Calculations on Ba substituting for K in KFeFCl2 (P4/mmm) (1 in 6) with DFT-r2SCAN (remark: doubtful) yield a total magnetization of the cell of 0.000 μ_B and a highest spin moment of any atom of 3.418 μ_B.
Calculations on As substituting for Te in KAuTe2 (P4/mbm) (1 in 16) with BEEF-vdW yield a total magnetization of the cell of 0.999 μ_B and a highest spin moment of any atom of 0.318 μ_B.
With optB88-vdW, we obtain for the neutral K self-interstitial in trigonal CdKSbCl₆ (P312, No. 149) (27-atom supercell) (remark: doubtful) a total magnetization of the cell of 0.001 μ_B and a highest spin moment of any atom of 0.000 μ_B.
Calculations on a Hf-for-Ni substitution in gamma-nickel orthosilicate (1/8 substitution) with DFT-PBEsol yield a total magnetization of the cell of 12 μ_B and a highest spin moment of any atom of 1.546 μ_B.
Calculations on Be substituting for Se (site 2 of 2) in ε-InSe (P-6m2) (1 in 16) with HSE06+D3(BJ) (remark: doubtful) yield a total magnetization of the cell of 0.500 μ_B and a highest spin moment of any atom of 0.095 μ_B.
With DFT (LDA), we obtain for a neutral F interstitial in PbReF6 (R-3) (32-atom cell) a total magnetization of the cell of 11 μ_B and a highest spin moment of any atom of 2.127 μ_B.
Calculations on a Ni-for-Cu substitution in tetragonal GaHg₂CuTe₄ (I4̄2m, No. 121) (1/4 substitution) with DFT-PBEsol (remark: doubtful) yield a total magnetization of the cell of 0.324 μ_B and a highest spin moment of any atom of 0.183 μ_B.
Calculations on a neutral vacancy on the O sublattice (next to 4 Mg and 2 V) in monoclinic VMg₃O₄ (P2/c, No. 13) (32-atom supercell) with DFT-PBEsol yield a total magnetization of the cell of 0.000 μ_B and a highest spin moment of any atom of 2.056 μ_B.
Calculations on a Mn-for-Cu substitution in tetragonal Al₃CuNi₂ (P4/mmm, No. 123) (1/4 substitution) with BLYP (remark: doubtful) yield a total magnetization of the cell of 1.857 μ_B.
Calculations on a Gd-for-Ba substitution in scheelite-type barium tungstate (I4₁/a, No. 88) (1/4 substitution) with DFT-PBEsol yield a total magnetization of the cell of 6.096 μ_B and a highest spin moment of any atom of 6.691 μ_B.
With TASK, we obtain for a neutral vacancy on the P sublattice (site 1 of 5) in monoclinic Al₅Ga₃P₅As₃ (Cm, No. 8) (32-atom supercell) (remark: doubtful) a total magnetization of the cell of 0.345 μ_B and a highest spin moment of any atom of 0.104 μ_B.
Calculations on a neutral Ga vacancy in Li2TlGaSe4 (I-4) (64-atom cell) with r²SCAN+D4 yield a total magnetization of the cell of 1 μ_B and a highest spin moment of any atom of 0.192 μ_B.
Calculations on a neutral Cl vacancy in SbTeCl (P3m1) (27-atom cell) with HSE06+D3(BJ) (remark: doubtful) yield a total magnetization of the cell of 0.500 μ_B and a highest spin moment of any atom of 0.067 μ_B.
With DFT-r2SCAN, we obtain for neutral Cu in an interstitial position in rhombohedral BeCsBr₃ (R3m, No. 160) (35-atom supercell) a total magnetization of the cell of 1 μ_B and a highest spin moment of any atom of 0.173 μ_B.
Calculations on an Al-for-As substitution in cubic Fe₃As (Pm3̄n, No. 223) (1/8 substitution) with DFT-r2SCAN (remark: doubtful) yield a total magnetization of the cell of 63.87 μ_B.
With r²SCAN+D3(BJ)-ATM, we obtain for a neutral vacancy on the O sublattice in rhombohedral MoLa₂MgO₆ (R3̄, No. 148) (30-atom supercell) a total magnetization of the cell of 8 μ_B and a highest spin moment of any atom of 1.798 μ_B.
With OFR2, we obtain for a Te-for-Cu substitution in orthorhombic copper metasilicate (Pmma, No. 51) (1/8 substitution) (remark: not the ground state) a total magnetization of the cell of 5 μ_B and a highest spin moment of any atom of 0.576 μ_B.
Calculations on a Fe-for-Rh substitution in cubic Rh₃Cr (Pm3̄m, No. 221) (1/24 substitution) with DFT-r2SCAN (remark: doubtful: two programs disagree under PBEsol) yield a total magnetization of the cell of 17.87 μ_B and a highest spin moment of any atom of 3.322 μ_B.
With rev-vdW-DF2, we obtain for a Br-for-Se substitution (site 3 of 7) in trigonal Al₃Ga₅TeSe₇ (P3m1, No. 156) (1/21 substitution) (remark: doubtful) a total magnetization of the cell of 0.303 μ_B and a highest spin moment of any atom of 0.013 μ_B.
Calculations on a Mn-for-Cu substitution in tetragonal SnCdCu₂Te₄ (I4̄2m, No. 121) (dopant: Mn, 25%) with DFT-PBEsol (remark: doubtful: the moment doesn't fit the electron count, so bands are partly filled on this k-mesh) yield a total magnetization of the cell of 4.24 μ_B and a highest spin moment of any atom of 3.967 μ_B.
Calculations on a neutral vacancy on the Cr sublattice (6-fold site) in triclinic Cr₃KO₈ (P1̄, No. 2) (36-atom supercell) with r²SCAN+rVV10 yield a total magnetization of the cell of 3 μ_B and a highest spin moment of any atom of 1.418 μ_B.
With r²SCAN+D3(BJ)-ATM, we obtain for a N-for-O substitution in orthorhombic PdRb₂O₂ (Immm, No. 71) (1/14 substitution) a total magnetization of the cell of 1 μ_B and a highest spin moment of any atom of 0.525 μ_B.
With DFT (LDA), we obtain for a neutral S vacancy (site 6 of 8) in Hf2ZrTiS8 (P3m1) (36-atom cell) (remark: doubtful: the moment doesn't fit the electron count, so bands are partly filled on this k-mesh) a total magnetization of the cell of 1.817 μ_B and a highest spin moment of any atom of 0.487 μ_B.
Calculations on a Cl-for-O substitution (3-fold site) in orthorhombic copper germanate (1/24 substitution) with optB88-vdW (remark: not the ground state; doubtful: the moment doesn't fit the electron count, so bands are partly filled on this k-mesh) yield a total magnetization of the cell of 4.275 μ_B and a highest spin moment of any atom of 0.578 μ_B.